YZn2Al in P63/mmc by PBEsol => lowest q = 0 optical phonon frequency ν<sub>opt</sub> (minus sign if imaginary) 92.65 cm-1
Hg<sub>3</sub>CdSTe<sub>3</sub> in Amm2 by PET-OMat-S (machine-learned potential) => lowest q = 0 optical phonon frequency ν<sub>opt</sub> (minus sign if imaginary) 15.58 cm-1